GaCl3 (P-1): theory against experiment

Density. Calculations give 2.526 g/cm³ with r2SCAN+D3(BJ). In the lab it is 2.47 g/cm³ (triclinic).